Calculated properties

Formula; Space group; Case; Theory; Substitution energy [eV]
Ti8Nb2CrSb5; C2; Bi-on-Sb substitution (Bi_Sb) (next to 2 Nb and 8 Ti), 1 of 10 replaced; r²SCAN; 1.06